Simulation summary

## cubic ZnS, carriers: holes
a thermal average over PBEsol's bands (fitted to HSE06's, with spin-orbit coupling) results
valence-band conductivity effective mass based on HSE06 bands: 0.884 m0

## 2H-WSeS [P63mc], carriers: holes
a thermal average over PBEsol's bands (fitted to HSE06's) results
valence-band conductivity effective mass based on HSE06 bands: 0.703 m0